Calculated properties

HSE06@PBE gives InGa2AlO6 in R3 (-2.25% uniaxial strain along [1-100]) a computed minimum direct band gap of 4.819 eV.
DFT (PBE) gives NiSn4 in Ccce a volume of 23.5 Å³/atom.